Simulation summary

## a Si dangling bond (backed by three C) with added O near the interface of SiO2 on the polar faces of 4H-SiC, 0.8 Å into the 4H-SiC from interface 1, the Si face, (0001), of 4H-SiC against SiO2
HISS results
remark: one site in one model; shallow levels aren't counted; a lower structure may be missing; the passivant also bonds to other atoms; the defect moves or rebonds away from this site
thermodynamically stable charge state with EF at the 4H-SiC valence band maximum: 1 e
q at EF = E_CBM (4H-SiC): -1 e

## gas-phase reaction GaEt → Ga + Et
ωB97M-V//PBE0-D3(BJ) results
remark: not checked against measurements
bond dissociation energy at 298 K (as an enthalpy): 234.1 kJ/mol
reaction free energy at 298 K and 1 bar: 197 kJ/mol
reaction free energy at 500 K and 1 bar: 171 kJ/mol
reaction free energy at 700 K and 1 bar: 145 kJ/mol

## bixbyite In2O3 (space group Ia-3), vacancy of In, charge -3, on the In site with 6 O at 2.18 Å
r2SCAN results
remark: such values missed their lab check
ΔEB(O 1s) relative to the perfect crystal (initial state, mean of 6 atoms 2.5 Å from the defect centre): -1.87 eV

## the reaction Ru(C6H6)(chd)* → Ru(cyclo[CCHCHCHCHCH])(chd)* + H* on Ru(0001) precovered with 7.5 O per nm², 1.59 nm² cell, chd: 1,3-cyclohexadiene
r2SCAN+rVV10//rev-vdW-DF2 results
remark: the same calculation in rev-vdW-DF2 missed its lab check on clean surfaces' barriers; the barrier may be too high, as the path starts above the reactants' lowest state; any barrier to entering the layer is left out
transition-state energy relative to the gas-phase reactant: -0.72 eV

## RuCl2 on Ru/Si-terminated RuSi(110) (CsCl prototype)
optB88-vdW//rev-vdW-DF2 results
remark: the same calculation in rev-vdW-DF2 missed its lab check
ΔEf (vs. Ru(s), HCl(g), H2(g)): -1.18 eV

## neutral Sc atom interacting with a neutral Nb atom in vacuum, lowest-energy state found, classical scattering from the repulsive branch, as a function of c.m. collision energy
scalar-relativistic PBE0 results
remark: not checked against measurements
elastic momentum-transfer cross section Qm at 100 eV: 3.89 Å²
elastic momentum-transfer cross section Qm at 300 eV: 2.43 Å²
elastic momentum-transfer cross section Qm at 1000 eV: 1.31 Å²
elastic momentum-transfer cross section Qm at 3000 eV: 0.642 Å²

## the gas-phase dissociative ionization e⁻ + iPrOH → iPr + OH⁺ + 2 e⁻, parent molecule: isopropanol
PBE0-D3(BJ)//ωB97X-D3(BJ) results
thermodynamic energy threshold E_thr at 0 K: 16.80 eV

## Al-site P at the commensurate NiAl(110)/3C-SiC(111) heterointerface, Si-terminated on the SiC side, area per solute 1.16 nm², supercell with 10:14 surface cells, rotation angle 10.9°, in-plane strains in SiC of 1.4% and -0.6%
RPBE results
remark: not checked against measurements; an idealized interface, with no sites tried inside the SiC
segregation energy at the most stable site, relative to a substitutional site in bulk NiAl (negative = favorable segregation): -1.05 eV